When Mg5SSe4 (I4/mmm, no. 139) is calculated with HSE06 hybrid DFT, the calculated lowest direct bandgap is 3.003 eV.

We ran HSE06 hybrid DFT on Nb2S5 (Fdd2, no. 43) and found that its calculated lowest direct bandgap is 1.445 eV.